Q: What does HSE06 with spin-orbit coupling give for Ge3SSe2 (P3m1, no. 156)?
A: The excess of the least direct gap over the band gap by HSE06 with spin-orbit coupling is 0.13 eV and the narrowing of HSE06's band gap by spin-orbit coupling is 0.07 eV.